{"formula": "Cs2TlRuF6", "sg": "Fm-3m", "case": "(110) surface, 6.5 Å film", "xc": "r²SCAN", "electron affinity χ [eV]": 2.9}
{"formula": "BaMg2PtSi", "sg": "I4mm", "xc": "GGA-PBEsol", "average DOS within approximately ±0.4 eV of the Fermi level [states/eV per atom]": 0.448}
{"formula": "MgZnSSe", "sg": "P63mc", "case": "(10-10) surface, 6.9 Å slab", "xc": "SevenNet-0 (machine-learned potential)", "specific surface energy [J m-2]": 0.4}
{"formula": "CaCuZnAl", "sg": "R3m", "case": "neutral antisite calcium on the aluminum sublattice, supercell size: 32 atoms", "xc": "GGA-PBEsol", "average DOS within approximately ±0.4 eV of the Fermi level [states/eV per atom]": 0.443}
{"formula": "InGa2Al2P5", "sg": "Cm", "xc": "MACE-MPA-0 (machine-learned potential)", "Debye temperature (elastic) [K]": 403.9}
{"formula": "Sr4CaCdPNBi2", "sg": "P4mm", "xc": "r2SCAN0", "remark": "doubtful: it includes the strain energy of another functional's geometry", "ΔH_mix relative to Sr4CaCdN2Bi2 (P4/mmm) and Sr4CaCdP2Bi2 (P4/mmm) [meV atom⁻¹]": 21.70}
{"formula": "Rb2MgHF3", "sg": "Immm", "xc": "MS0", "electron band mass [m0]": 0.76}
{"formula": "RbSnCl2I", "sg": "P-1", "case": "(110) surface, 9.2 Å slab", "xc": "r2SCAN+SOC", "remark": "doubtful: it includes the strain energy of another functional's geometry", "specific surface energy [J m-2]": 0.1}
{"formula": "Zr3Nb2Sn3", "sg": "P63/mcm", "case": "neutral tin self-interstitial, relative to the pure elements, supercell of 32 atoms", "xc": "GGA-PBEsol", "defect formation enthalpy ΔHf [eV]": -0.1}
{"formula": "Y6In3O2", "sg": "I4/mmm", "case": "(101) surface, 4.6 Å film", "xc": "HSE06", "workfunction [eV]": 2.7}
{"formula": "V3O7", "sg": "Pmmn", "xc": "rVV10", "remark": "doubtful: the moment doesn't fit the electron count, so bands are partly filled on this k-mesh", "largest single-site spin moment (m_max) [Bohr magnetons]": 0.331}
{"formula": "W3VS5Se3", "sg": "Pm", "case": "neutral antisite tungsten on the selenium sublattice (site 3 of 3), supercell size: 24 atoms", "xc": "r2SCAN+rVV10", "mean radial shift ⟨Δr⟩ of the defect's first neighbours (negative if inward) [angstrom]": -0.072, "maximum host-atom displacement [angstrom]": 0.237}
{"formula": "Hg3ZnTe4", "sg": "I-42m", "case": "(100) surface, 6.4 Å slab", "xc": "GGA-PBEsol", "remark": "doubtful: the cells may differ in a second way, such as a distortion that only some of them made, so their differences needn't come from the stated change", "specific surface energy [J m-2]": 0.4}
{"formula": "Zr4ZnIn", "sg": "C2/m", "case": "(010) surface, 7.8 Å slab", "xc": "PET-OMAD-S (machine-learned potential)", "specific surface energy [J m-2]": 1.7}
{"formula": "Al2Ga3NP4", "sg": "C2", "xc": "PBE0", "computed energy band gap [eV]": 3.0}
{"formula": "Ca2SnO4", "sg": "Imma", "case": "indium dopant on a tin site, 1-in-4 replacement", "xc": "SCAN", "remark": "doubtful: the moment doesn't fit the electron count, so bands are partly filled on this k-mesh", "computed widest gap in the density of states around EF [eV]": 2.673, "computed highest occupied to lowest unoccupied eigenvalue gap [eV]": 0.000, "experimental value": "undoped Ca2SnO4 (Pbam): band gap = 5.05 eV"}
{"formula": "VPd6Cu5", "sg": "Cmmm", "xc": "HSE12s", "average DOS within approximately ±0.4 eV of the Fermi level [states/eV per atom]": 0.377}
{"formula": "Ba2Ca2SbBiS", "sg": "I4mm", "case": "(100) surface, 7.8 Å slab", "xc": "GGA-PBEsol", "specific surface energy [J m-2]": 0.7}
{"formula": "MgHg2Te3", "sg": "Cmc21", "case": "(100) surface, 6.9 Å slab", "xc": "HSE06", "computed energy band gap [eV]": 2.4}
{"formula": "Au8Ge", "sg": "I4/mmm", "xc": "PET-OMat-S (machine-learned potential)", "V/N [A^3/atom]": 18}
{"formula": "NbNi2Si2", "sg": "I4/mmm", "case": "(100) surface, 7.2 Å slab", "xc": "HSE06", "average DOS within approximately ±0.2 eV of the Fermi level [states/eV per atom]": 0.567}
{"formula": "Ca6RhPt", "sg": "Amm2", "xc": "TM", "average DOS within approximately ±0.4 eV of the Fermi level [states/eV per atom]": 0.608}
{"formula": "TaMo3", "sg": "Fm-3m", "case": "(110) surface, 6.7 Å slab", "xc": "HSE06", "computed energy band gap [eV]": 0.0}
{"formula": "LuVO4", "case": "film with its surfaces parallel to the (001) planes, around 8 Å in thickness, indices relative to the ordered structure's axes, outermost O exchanged for Se", "xc": "r²SCAN", "workfunction [eV]": 5.0}
{"formula": "Si4C3Ge", "sg": "Pmc21", "case": "(110) surface, 8.6 Å slab", "xc": "LDA", "computed minimum direct band gap [eV]": 1.141}
{"formula": "Ga2SiSe", "sg": "I-42d", "xc": "r²SCAN", "lattice constant a [angstrom]": 5.679, "c [angstrom]": 11.48}
{"formula": "fluorite-type AuIn2", "case": "molybdenum dopant on a gold site, 1-in-8 replacement", "xc": "SOGGA", "average DOS within approximately ±0.4 eV of the Fermi level [states/eV per atom]": 0.408}
{"formula": "KRbPt2F12", "sg": "R-3m", "xc": "PET-MAD-S 1.6 (machine-learned potential)", "G_VRH [GPa]": 9.32, "Young's modulus E in the Hill approximation [GPa]": 24.50, "elastic modulus C11 [GPa]": 40.59, "elastic modulus C12 [GPa]": 18.34, "elastic modulus C13 [GPa]": 8.08, "elastic modulus C33 [GPa]": 47.37}
{"formula": "TaRhCu4", "sg": "F-43m", "case": "neutral missing rhodium atom, supercell size: 24 atoms", "xc": "HSE06", "average DOS within approximately ±0.4 eV of the Fermi level [states/eV per atom]": 0.338}
{"formula": "V2Se3SN6Cl4", "sg": "P1", "xc": "r2SCAN+D3(BJ)", "formation energy from the elements [eV per atom]": -0.3}
{"formula": "Al3GaSb2As2", "sg": "Cmm2", "xc": "PET-MAD-S 1.6 (machine-learned potential)", "V/N [A^3/atom]": 26}
{"formula": "ScInO3", "sg": "R3", "case": "Cd substituting for In (site 1 of 2), 1 in 8", "xc": "r²SCAN", "energy of substitution [eV]": 3.4}